First-principles data

| crystal | system | theory | remark | result |
|---|---|---|---|---|
| hydroxylated α-cristobalite SiO2(101) (single silanols, 4.9 OH/nm²) | reaction O-SiH2(NEt2)* + H → O-SiH2(NEtCHMe)* + H2 (hydrogen abstraction by a radical; following O-H* + SiH2(NEt2)2 → O-SiH2(NEt2)* + HNEt2; the grafted Si is bonded to one O of the surface), 1.63 nm² cell | r2SCAN+rVV10 | - | highest occupied level of the slab (before the step, relative to vacuum) -6.23 eV; lowest unoccupied level of the slab (before the step, relative to vacuum) -1.05 eV; change in the cell's outward dipole (at the transition state, from the surface before the step) -0.24 e Å |
| β-Si3N4(0001) (OH: 6.0 nm⁻², NH: 6.0 nm⁻²) | etch step (*N)2(*NH)Si(OH) + HF(g) + HF(g) → (*N)2SiF(OH)···*NH2 + HF(g) (HF adding across the Si-N back bond (to *NH), with a second HF as the proton's relay), 1.50 nm² cell | r2SCAN+rVV10 | one edge is a state of the slab's back; the surface is metastable, as it has a lower form | highest occupied level of the slab (before the step, relative to vacuum) -6.62 eV; lowest unoccupied level of the slab (before the step, relative to vacuum) -1.99 eV; highest occupied level of the slab (after the step, with any gaseous product gone, relative to vacuum) -6.23 eV; lowest unoccupied level of the slab (after the step, with any gaseous product gone, relative to vacuum) -1.60 eV |